Simulation summary

Compound & Space group & System & Functional & Remark & Result \\
\hline
interstitial O near the interfaces of HfO$_{2}$ on an interfacial SiO$_{2}$ layer on Si(001) & - & 1.1 Å into the amorphous SiO2 from interface 1, the upper (001) face of Si against SiO2, bonded to 2 Si at charge 0, bonded to 2 Si at charge -2, Fermi level at the VBM of Si, against O2 molecules & DFT (r2SCAN) & one site in one model; the defect moves or rebonds away from this site; not converged with the cell's size; its depth differs with its charge; not checked against measurements & E^f (q = -2) -2.55 eV \\
gaseous ScCp & - & name: (cyclopentadienyl)scandium & ωB97M-V without VV10//ωB97X-D3(BJ) & - & magnitude of the dipole moment 0.34 D \\
a-Al$_{2}$O$_{3}$ (7.2 OH/nm²) & - & MoOCl4 adsorbed on a full inhibitor layer of butylphosphonic acid (bound by BuPO3H2 + OH* → PC4H10O3* + H2O; 5.4 per nm²), less one molecule per cell,, lateral cell area: 1.11 nm² & r2SCAN+rVV10 & one patch of a glass that a learned potential made; the reference layer relaxed to a lower form; the slab has a lower form & minimum interatomic distance between Cl of the adsorbed molecule and H of the inhibitor layer 2.42 angstrom; precursor Mo height above the top non-hydrogen atom of the undisturbed layer -1.1 angstrom; total Bader charge of the adsorbed molecule -0.03 e \\
bare amorphous InGaZnO4 & - & C atom (bonded to 3 H and Al; C-Al 2.03 Å) of intact adsorbed AlMe3, coverage 0.86 per nm² & r2SCAN ΔSCF on r2SCAN+rVV10 geometries & not checked against measurements; one small patch, and a learned potential made the glass; at best metastable, as a reacted form is lower & ΔE$_{B}$(C 1s) relative to gaseous Me3Al (reference C bound to 3 H and Al) 0.16 eV; C 1s core-level shift in the initial-state approximation, referenced to C bonded to 3 H and Al in gaseous Al(CH3)3 1.70 eV; final-state (screening) part of the C 1s shift (relative to C bonded to 3 H and Al in gaseous AlMe3) -1.54 eV \\
3-layer H-MoTe$_{2}$ with AbA BaB AbA stacking & - & stacking sequence read from the bottom up, capital letters denote anions & DFT-LDA & not checked against measurements; the LDA lacks long-range dispersion & interlayer binding energy per interface 15.59 meV Å⁻² \\
perovskite SrTiO$_{3}$:La,Li (1 La_Sr + 1 Li_Sr per 8 f.u.) & - & lowest arrangement found, stress-free, space group Amm2, pseudocubic axes a ≤ b ≤ c, single domain at 0 K and fixed strain & DFT-LDA & the same calculation in r2SCAN+rVV10 missed its lab check; the cell is polar, so this may be a frozen ferroelectric's response; omits the quantum motion that keeps real SrTiO3 non-polar & lowest principal value of the static dielectric constant κ 53.7; second-largest eigenvalue of the total (electronic + ionic) dielectric tensor 84.3; max. principal static k-value 127 \\
one Ir atom on free-standing monolayer 1T-SnS2 with one S vacancy in the upper face & - & - & HSE06+rVV10 on r2SCAN+rVV10 geometries & not checked against measurements & barrier to cross the sheet from its most stable binding site 3.06 eV \\
fluorine-passivated β-Ga$_{2}$O$_{3}$(010) with 11.6 fluorine atoms per nm² & - & ligand transfer F* + Al(C2H5)3 → C2H5* + AlF(C2H5)2, which hands C2H5 to a top Ga atom (originally bonded to 3 F and 2 O), lateral cell area of 1.37 nm² & HSE06-D3(BJ)//r2SCAN+rVV10 & not checked against measurements; a ligand has nearly transferred in the adsorbed state; the surface is metastable, as it has a lower form & reactant adsorption energy before reaction (negative means binding) -2.78 eV \\
α-quartz SiO$_{2}$ & P3$_{2}$21 & C in an interstitial position, charge -1, C1 symmetry, atom: the defect's C, with 1 O and 2 Si as neighbours & DFT (r2SCAN) & - & highest single-atom vibrational wavenumber with all other atoms frozen 1015 cm⁻¹; ν̃_E (intermediate-stiffness axis, all other atoms fixed) 945 cm⁻¹; lowest vibrational wavenumber from the single-atom partial Hessian (all other atoms frozen) 414 cm⁻¹ \\
third intermediate in the aqueous cleavage of the Si-O bond of Si(NH2)2(OH)-OSiH3 (a cluster model of silicon oxynitride) by H3PO4 & - & 3 further explicit waters, etchant at 1 mol/L, associative path; at this point: adduct & ωB97M-V/SMD//B3LYP-D4 & - & WBI(Si–O_leaving) 0.61; intrinsic atomic orbital partial charge on the central silicon atom 1.79 e; partial charge on the leaving oxygen from intrinsic atomic orbital analysis -1.03 e \\
clean TiN(100) surface & - & reaction RuCp2 → C10H9Ru* + H* (by C-H scission, on the surface's metal atoms; RuCp2 = bis(cyclopentadienyl)ruthenium) at a full inhibitor layer of aniline (bound by aniline → C6H6N* + ½ H2; 4.5 per nm²), less one molecule per cell,, cell footprint 1.78 nm², gas pressure set to 10 Pa & transition-state theory on optB88-vdW//r2SCAN+rVV10 & not checked against measurements; an unconfirmed saddle; with estimated vibrations & Arrhenius activation energy of the surface reaction starting from the adsorbed state at 250 °C 1.13 eV; log10(k/s⁻¹) from the adsorbed state at 250 °C 1.8; log10 of the reaction probability per surface collision at 250 °C -1.1 \\
gas-phase protonolysis TS for AlH(CH$_{3}$)$_{2}$ + CH$_{3}$OH → AlH(CH$_{3}$O)(CH$_{3}$) + CH$_{4}$ & - & reaction path with 2S+1 = 1 & ωB97X-D3(BJ) & - & Al-C distance (breaking bond) 2.13 angstrom; Mayer bond order for the Al-C bond being cleaved 0.66; H-O distance (breaking bond) 1.19 angstrom; Mayer bond order for the H-O bond being cleaved 0.47; d(Al–O) of the forming bond 1.88 angstrom; Mayer bond order of the forming Al-O bond 0.60 \\
the reaction Ni(acac)2* → Ni(CH3C(O)CC(CH3)O)(acac)* + H* on Al/Ni-terminated NiAl(110) precovered with 21.9 Ni per nm² & - & 1.64 nm² cell, acac: acetylacetonate & harmonic transition-state theory on r2SCAN+rVV10//rev-vdW-DF2 & the same calculation in rev-vdW-DF2 missed its lab check on clean surfaces' barriers; the surface itself rearranges; may include the slab's own magnetism; the program warned about an electronic state; may be too fast, as any rise to the separated fragments isn't counted & log10 of the reaction probability per incident gas molecule at 300 °C 0.0 \\
bare (110) face of tungsten & - & reaction Ru(acac)2(CO)2 → C12H13O6Ru* + H* (by C-H scission; Ru(acac)2(CO)2 = bis(acetylacetonato)dicarbonylruthenium), cell footprint 1.48 nm², gas pressure set to 10 Pa & transition-state theory on rev-vdW-DF2//r2SCAN+rVV10 & this method missed its lab check on sticking probabilities; a lower path may exist; assumes that the H is carried off; crowded by its periodic images; the adsorbed molecule has a nearly broken bond & log10 of the net rate per site in s⁻¹ at 150 °C, for this reaction in the absence of competing ones -4.7; log10 of the net rate per site in s⁻¹ at 250 °C, for this reaction in the absence of competing ones -1.2; log10 of the net rate per site in s⁻¹ at 350 °C, for this reaction in the absence of competing ones 1.1; log10 of the net rate per site in s⁻¹ at 450 °C, for this reaction in the absence of competing ones 2.8 \\
atomic H adsorbed on Mo/N-terminated β-Mo2N(001) & - & - & optB88-vdW//rev-vdW-DF2 & the same calculation in rev-vdW-DF2 missed its lab check & ΔE$_{form}$, H$_{2}$(g) reference -0.40 eV \\
SiCl$_{3}$F* → SiCl$_{2}$F* + Cl* on Co/Si-terminated CoSi(100) & - & - & RPBE//rev-vdW-DF2 & DFT didn't follow the whole path; the reactant is unbound in this method, so this means little & forward activation barrier from the adsorbed reactant 0.56 eV \\
hydroxyl-covered ($\bar{1}$11) face of monoclinic-phase HfO$_{2}$ with 2.3 singly coordinated and 2.3 bridging OH species per nm² & - & reaction O-H* + Hf(NMe2)4 → O-Hf(NMe2)3* + HNMe2 (Hf(NMe2)4 = tetrakis(dimethylamido)hafnium), lateral cell area: 1.31 nm² & optB88-vdW//r2SCAN+rVV10 & not checked against measurements & ΔE$_{r}$ for forming the adsorbed products from the non-interacting reactants -2.86 eV; reaction energy from the separated reactants to the separated products -2.45 eV; reaction energy for desorption of the gaseous product 0.41 eV \\
amorphous oxide with a metal composition of In:Ga:Zn = 1:3:2 & - & Ga atom (bonded to 4 O; 3.58 Å from the defect) at an O vacancy holding one H (charge -1; as H on metal; the missing O was bonded to 2 In and 1 Ga; nearest metals In at 1.4 Å, In at 1.8 Å, Ga at 2.3 Å, Zn at 3.4 Å and Zn at 3.4 Å) & DFT (r2SCAN) & not checked against measurements; a learned potential made the glass; metals trap two of the electrons, and in HSE06 such forms are almost never as stable as charge +1; without the cell's charged background, about 0.2 eV higher per unit of positive charge; with the core hole its sign may differ & ΔE$_{B}$(Ga 1s, initial state) with respect to the pristine-film Ga average 0.14 eV; initial-state Ga 1s core-level shift (CLS) from the same atom's binding energy in the pristine structure 0.19 eV \\
Ag at the Σ11 (113)[1$\bar{1}$0] STGB in fcc Cu & - & substituted for Cu, areal solute concentration 3.14 atoms/nm² & LAK + Landauer transport & the same calculation in r2SCAN missed its lab check on pure metals' clean boundaries; may not be converged & excess specific resistance relative to the clean boundary 0.0133 fΩ m²; RA product 0.0803 fΩ m²; mean electron reflection probability 8.33 %; conductance per area from the Landauer formula 1.037 ×10¹⁵ S/m² \\
bare Mo(110) versus amorphous Si3N4 with 4.3 NH2 and 4.3 NH per nm² & - & initial uptake of MoCl5 after the inhibitor methanesulfonic acid (100 Pa; a layer with a one-molecule gap in each cell wherever it stays), precursor at 10 Pa & transition-state theory on optB88-vdW//r2SCAN+rVV10 (no better than guessing on published processes) & r2SCAN+rVV10 missed its lab check on sticking probabilities; first steps on ideal surfaces, not a film's selectivity; one patch of a glass that a learned potential made; the slab has a lower form; this approach missed its lab check on selectivity; uptake on Mo(110) is rough; uptake on Si3N4 is rough & log10 of the ratio of the uptake rate on Mo(110) to that on Si$_{3}$N$_{4}$ at 250 °C 4.5; log10 of the ratio of the uptake rate on Mo(110) to that on Si$_{3}$N$_{4}$ at 400 °C 4.0 \\
amorphous oxide with a metal composition of In:Ga:Zn = 1:3:6 & - & Zn atom (with a share of the trapped electrons; neighbours O at 1.90, 1.95 and 2.03 Å; nearest metal Zn at 2.58 Å; 2.61 Å from the defect) at an O vacancy holding one H (charge -1; as H on metal; the missing O was bonded to 2 Ga and 2 Zn; nearest metals Ga at 1.8 Å, Ga at 2.2 Å, Zn at 2.4 Å, Zn at 2.6 Å and Zn at 2.9 Å) & DFT (r2SCAN) & a learned potential made the glass; metals trap two of the electrons, and in HSE06 such forms are almost never as stable as charge +1 & n$_{s}$(defect) − n$_{s}$(no defect) within the same atom's sphere 0.06 \\
an antiparallel bilayer of HfSe2 on GaSe in AbbA AcB stacking & - & sites lettered from the bottom, anions in capitals, strained to a common lattice & rev-vdW-DF2 & not checked against measurements; sensitive to the choice of valence shells & stacking energy relative to AbbA BaC 60.23 meV per unit cell; d$_{int}$ (distance between the layers' facing atomic planes) 3.740 angstrom \\
SiHClI$_{2}$ → SiHI$_{2}$ + Cl (gas phase) & - & - & CCSD(T)//ωB97X-D3(BJ) & not checked against measurements & bond strength (BDE, 0 K) 4.44 eV \\
gas-phase addition pathway from MoOCl$_{3}$ + SiH$_{4}$ to Mo(SiH$_{3}$)(OH)Cl$_{3}$ & - & - & PBE0-D3(BJ)//ωB97X-D3(BJ) & not checked against measurements & enthalpy change from reactants to products at 298 K 40.6 kJ mol⁻¹ \\
titanium-doped Hf$_{0.5}$Zr$_{0.5}$O$_{2}$, monoclinic P21/c polymorph, 6.25% cation-site doping & - & film constrained in plane to the (111) net of the polar phase, biaxially strained by +3%, own lowest-energy orientation, alloy modeled by one Hf$_{15}$Zr$_{15}$Ti$_{2}$O$_{64}$ SQS & DFT (PBEsol) & not checked against measurements & theoretical band gap E$_{g}$ (counting any defect levels) 3.16 eV \\
α-GeSe & - & Mg-for-Ge substitution & r2SCAN+rVV10 with HSE06 band edges & a charge may not be stable; the carriers may be the host's own; a further charge may be stable & highest thermodynamically stable charge state 0.00 e \\
Ge-doped polar orthorhombic Hf$_{0.5}$Zr$_{0.5}$O$_{2}$ (Pca2₁) with Ge on 3.12% of cation sites & - & at zero stress, one Zr$_{16}$Hf$_{15}$GeO$_{64}$ SQS realization, spatially uniform switching, roles of polar and spacer layers exchanged & r2SCAN+rVV10 & - & anion switching displacement relative to the cations (mean) 0.533 angstrom; effective charge of an anion over its travel -1.95 e \\
H-covered Si(100)-p(2×1) with all dimers doubly occupied (one H per dimer Si) & - & surface Si atom (bonded to 3 Si, and to C of the adsorbate; level with the adsorbate-free surface's top heavy atom) beside reacted C2H4 (turned into C2H5 (with H from the slab, on Si)), at a coverage of 0.85/nm² & r2SCAN+rVV10 & other products may be lower & shortest Si–Si bond length 2.36 angstrom; longest Si–Si bond length 2.40 angstrom; Si–C bond length to the adsorbate 1.89 angstrom \\
gallium phosphide (GaP) & - & N-for-P substitution & DFT (r2SCAN) & - & minimum N–Ga interatomic distance in charge state 0 2.08 angstrom; off-center displacement of N (charge state 0) 0.00 angstrom \\
N-for-O substitution in amorphous In-Zn oxide with 2 In to every 1 Zn & - & O site, first shell in the undefected cell: 2 Zn at 2.07, 2.10 Å + 2 In at 2.17, 2.32 Å & hybrid DFT (HSE06) & a learned potential made the glass; not checked against measurements, and a related check on crystals missed; a single hole may be bound too weakly; one site in one model & effective correlation energy U -0.02 eV \\
gas-phase reaction IrCp(CO)(SMe2) → IrCp(SMe2) + CO & - & - & a collision-limit estimate on ωB97M(2)//PBE0-D3(BJ) & not checked against measurements; a ground state's spin is unsure & log10 k$_{∞}$ (s⁻¹), upper bound, 200 °C -12.5; log10 k$_{∞}$ (s⁻¹), upper bound, 300 °C -7.1; log10 k$_{∞}$ (s⁻¹), upper bound, 400 °C -3.2 \\
gaseous SiH2=NH & - & name: silanimine & r2SCAN-D4//ωB97X-D3(BJ) & this method's mean absolute error is over its lab check's limit & vertical ionization energy 9.79 eV; electron affinity (adiabatic) 0.61 eV \\